| formula | symmetry | case | experimental value | method | theoretical maximum bandgap in the neighbourhood of the Fermi energy [eV] | theoretical electronic gap between occupied and empty levels [eV] |
|---|---|---|---|---|---|---|
| BiInO$_3$ | R3c, No. 161 | $\mathrm{Tl_{In}}$ center, site fraction 1/8 | - | hybrid DFT (HSE06) | 3.847 | 3.847 |
| HgO | P3221 | Sb substituting for Hg, 1 in 12 | undoped HgO (Pnma): band gap 2.2 eV | hybrid DFT (HSE06) | 0.850 | 0.000 |